Q: What does MACE-MPA-0 (machine-learned potential) give for the (0 0 1) orthorhombic YAl surface [Cmcm] (11.0 Å thick)?
A: The surface energy is 1.2 J/m².

Task: estimate the r²SCAN+D3(BJ)-ATM result for a neutral zinc-site vacancy (next to 4 Cu, 2 Rh and 6 Zn) in monoclinic RhCu2Zn5 [C2/m] (32-atom supercell, referenced to the pure elements).
Answer: formation energy 1.3 eV

Q: What does r²SCAN+D4 give for neutral antisite silver on the lanthanum sublattice (17-fold site) in monoclinic La3Ag5Zn6 [C2/m] (supercell of 28 atoms)?
A: The density of states within about 0.4 eV of the Fermi level is 0.491 states/eV per atom.

Q: What does MACE-MPA-0+D3(BJ) (machine-learned potential) give for a neutral Sr vacancy in BaSr2Ti3O9 [P4/mmm] (30-atom cell, from the pure elements) (remark: doubtful: the cell's symmetry or starting geometry may have kept it from a lower structure)?
A: The formation energy is 8.9 eV.

Q: What does AM05 give for substitutional aluminum on the gallium site (next to 4 Sb) in trigonal Ga2AsSb [P3m1] (substitution level 1/16) (remark: doubtful: it includes the strain energy of another functional's geometry)?
A: The substitution energy is 0.1 eV.

Q: What does LDA give for tetragonal Ti2PdGe2 [P4/mbm]?
A: The density of states within about 0.4 eV of the Fermi level is 0.685 states/eV per atom.

Q: What does r2SCAN give for a neutral aluminum-site vacancy (next to 8 Ag and 4 Al) in monoclinic Ag5Al3 [Cm] (supercell of 32 atoms)?
A: The density of states within about 0.4 eV of the Fermi level is 0.264 states/eV per atom.

Q: What does r2SCAN give for a neutral gallium-site vacancy in cubic CrGa4 [Im-3m] (25-atom supercell, Ga-rich conditions)?
A: The formation energy is 3.2 eV.

Q: What does HSE06 give for the (010) surface of SrCaHgAs2 [Cmc21] (17.0 Å film)?
A: The calculated band gap is 0.7 eV.

Q: What does HSE03 give for trigonal Fe9AlGa2 [P-3m1]?
A: The net magnetic moment is 2.1 μB per atom.

Task: estimate the PBEsol result for orthorhombic MgHg4STe4 [Imm2].
Answer: formation energy -0.3 eV per atom

Q: What does r2SCAN give for orthorhombic TeSeO4 [Ima2]?
A: The hole mass (harmonic mean over directions) is 1.550 m_e.

Experimentally, undoped Ag2ZnSiS4 (Pc) has an optical gap of 3.28 eV.
Task: estimate the r²SCAN+D3(BJ) result for substitutional arsenic on the sulfur site (site 2 of 4) in monoclinic Ag2ZnSiS4 [Pc] (substitution level 1/16).
Answer: calculated widest gap near the Fermi level 1.488 eV and calculated gap between filled and empty levels 0.503 eV

Task: estimate the MGGAC result for a free-standing 2D crystal of monoclinic In2Sb4Se4Te5 [Cm] (1L nanosheet).
Answer: electron affinity 4.7 eV

Task: estimate the HISS result for the (11-20) rhombohedral KInSbH surface [R3m] (9.1 Å thick).
Answer: ionization potential 4.5 eV

Q: What does PET-OMat-S (machine-learned potential) give for substitutional aluminum on the cobalt site in tetragonal CoSn2 [I4/mcm] (substitution level 1/8)?
A: The substitution energy is 0.5 eV.

Q: What does PET-OMat-S (machine-learned potential) give for monoclinic Zr3Cr2N5 [C2/m] (remark: without LO-TO splitting)?
A: The highest zone-center phonon frequency is 571 cm⁻¹.

Task: estimate the r2SCAN result for HfNbWC3 [P3m1].
Answer: lattice constant a 3.177 Å, lattice constant c 7.744 Å, density 12.05 g/cm³, mean distance to the nearest neighbour 2.226 Å and shortest distance between two atoms 2.182 Å

Task: estimate the PBEsol result for a neutral C interstitial in HfTi3Al2C2 [P3m1] (32-atom cell, from the pure elements).
Answer: formation energy 0.9 eV

Q: What does TPSSh give for neutral antisite indium on the gallium sublattice (site 2 of 2) in triclinic In3Ga2Al2As7 [P1] (supercell of 28 atoms)?
A: The calculated widest gap near the Fermi level is 1.108 eV and the calculated gap between filled and empty levels is 1.108 eV.

Task: estimate the optB86b-vdW result for substitutional germanium on the copper site in delafossite CuAlO2 [R-3m] (substitution level 1/7) (remark: doubtful: it includes the strain energy of another functional's geometry).
Answer: substitution energy 0.9 eV

Task: estimate the r2SCAN result for the (100) surface of CaAu2In2 [I4/mmm] (4.3 Å film).
Answer: work function 4.0 eV

Task: estimate the HISS+SOC result for a (10-10)-cut slab of MgScCu2 (slab thickness of about 11 Å, surface indexed in the ordered cell).
Answer: density of states within about 0.2 eV of the Fermi level 0.505 states/eV per atom

Q: What does HSE12s give for neutral nitrogen in an interstitial position in cubic HfCo4Ag [F-43m] (supercell of 24 atoms)?
A: The density of states within about 0.4 eV of the Fermi level is 0.266 states/eV per atom, the spin polarisation near the Fermi level is 13.20 %, the net spin moment of the cell is 28.6 μB and the largest spin moment on one atom is 2.219 μB.

Task: estimate the HSE06 result for the (10-10) rhombohedral CsCaI3 surface [R-3c] (10.0 Å thick).
Answer: calculated smallest direct gap 4.798 eV

Q: What does MS1 give for the (1 0 0) tetragonal SrScP surface [P4/nmm] (16.6 Å thick) (remark: doubtful: it includes the strain energy of another functional's geometry)?
A: The surface energy is 0.8 J/m².

Task: estimate the r2SCAN result for TiMn4Te4 [I4/m] (remark: doubtful).
Answer: net magnetic moment 1.4 μB per atom

Task: estimate the HSE06 result for tetragonal Mo2RhNi [I4/mmm].
Answer: calculated band gap 0.0 eV

Task: estimate the r2SCAN result for a free-standing 2D crystal of GaAlSe2 (remark: doubtful).
Answer: ionization potential 5.7 eV

Q: What does HSE06+D3(BJ) give for monoclinic Sb2STe2 [P2/m]?
A: The calculated band gap is 0.2 eV.

Task: estimate the HSE06 result for a neutral F vacancy (site 2 of 2) in RbH4VO2F4 [C2/c] (24-atom cell) (remark: doubtful).
Answer: calculated widest gap near the Fermi level 2.432 eV

Q: What does HSE06 give for substitutional vanadium on the titanium site in ilmenite NiTiO3 [R-3] (substitution level 1/8) (remark: not the ground state; doubtful)?
A: The calculated widest gap near the Fermi level is 2.682 eV, the calculated gap between filled and empty levels is 2.682 eV, the net spin moment of the cell is 15 μB and the largest spin moment on one atom is 1.713 μB.